First-principles data

- a-InGaZnO4 (low density, 5.24 g/cc), Zn atom (neighbours O at 1.96, 1.99, 2.03 and 2.05 Å; nearest metal In at 3.16 Å; 2.34 Å from the defect) at an O vacancy (charge +2; the missing O was bonded to 2 In and 2 Zn; nearest metals Zn at 2.3 Å, In at 2.5 Å, Zn at 3.1 Å, Ga at 3.3 Å and In at 3.3 Å): r²SCAN ΔSCF (remark: not checked against measurements; a learned potential made the glass; without the cell's charged background, about 0.2 eV higher per unit of positive charge) XPS chemical shift ΔEb of the Zn 2p level relative to its mean in the defect-free film 0.65 eV